First-principles data

r²SCAN run on NiFr2O2 (I4/mmm), Cl incorporated on the O sublattice, 1 in 10 finished: lattice constant a = 4.544 Å, lattice constant c = 14.07 Å, mean distance from the doped site to its nearest neighbour = 2.122 Å, change in volume per atom = 3.973 %